Calculated properties

With PBEsol, we obtain for the (100) surface of MnPt2Cu6 (C2/m) (10.5 Å film) (remark: not the ground state) a surface energy of 1.99 J/m².

Calculations on In2Ni5Co (I4/mmm) with SevenNet-0 (machine-learned potential) yield a G_H of 50.59 GPa, a Young's modulus E in the Hill approximation of 137.1 GPa, a highest zone-center phonon frequency of the computed cell of 251.2 1/cm, a mixing enthalpy with respect to Pm-3m Ni3In and Pm-3m Co3In of 4.981 meV per atom, a ν_VRH of 0.355 and a polycrystalline longitudinal elastic wave velocity v_l of 4.931 km s⁻¹.

With r2SCAN+rVV10, we obtain for FeVTa2 (P4/mmm) (remark: doubtful) an electronic DOS in a window of about ±0.4 eV centered on the Fermi energy of 0.760 states/eV per atom, a spin polarisation near the Fermi level of 13.70 % and a maximum site-projected spin moment of 1.387 μ_B.

Calculations on PbSbO2Cl (Cmcm) with PBEsol yield a G_H of 26.41 GPa, a Young's modulus E in the Hill approximation of 68.83 GPa, a ν_VRH of 0.303, a polycrystalline longitudinal elastic wave velocity v_l of 3.616 km s⁻¹, an isotropic aggregate V_S of 1.922 km s⁻¹ and a Debye temperature from elastic wave velocities of 242.1 K.

With HSE12s, we obtain for CuBaO4 (P-1) a calculated electronic band gap of 2.36 eV.

Calculations on K2FrAs (Fm-3m) with r²SCAN yield a cell length a of 8.375 Å.

With HSE06, we obtain for In replacing Ga (In_Ga) (site 1 of 4) in Ga6PAs5 (Pmm2) (1-in-24 replacement) a calculated widest band gap in the vicinity of the Fermi level of 1.491 eV and a calculated highest occupied to lowest unoccupied eigenvalue gap of 1.491 eV.

Calculations on SnAuSb2 (I-42d) with r2SCAN+SOC yield an electronic DOS in a window of about ±0.4 eV centered on the Fermi energy of 0.430 states/eV per atom.

Calculations on the (11-20) face of Cu2NaKTe2 (P-3m1) (film 4.4 angstroms in thickness) with LDA yield an E_vac − E_CBM of 2.33 eV.

With LDA, we obtain for the (010) face of CdPb5S6 (C2/m) (film 18.5 angstroms in thickness) a calculated min. direct gap of 0.573 eV.

With HSE06, we obtain for a neutral In-on-Si antisite defect (In_Si) (site 2 of 3) in InPd3La2Si4 (P-4m2) (cell size N_atoms = 30) an electronic DOS in a window of about ±0.4 eV centered on the Fermi energy of 0.282 states/eV per atom.

Calculations on the (10-10) face of Al3NiTi2 (P63/mmc) (film 8.8 angstroms in thickness) with LDA (remark: doubtful) yield a vacuum work function of 4.10 eV.

With r²SCAN, we obtain for an ultrathin sheet of MoO2Cl2 (Cc) (2-layer) a calculated electronic band gap of 2.46 eV.

Calculations on Hg3BeTe2S2 (Cmm2) with PBEsol yield an average nearest-neighbor distance for sulfur atoms of 2.096 Å.

Calculations on Ir replacing Pt (Ir_Pt) (6-fold site) in NiPt4La (P-31m) (1-in-24 replacement) with r2SCAN+SOC (remark: doubtful: it includes the strain energy of another functional's geometry) yield a substitution energy of 0.89 eV.

Calculations on AlGaSb2 (I-42d) with r2SCAN+D4 yield a calculated electronic band gap of 1.09 eV.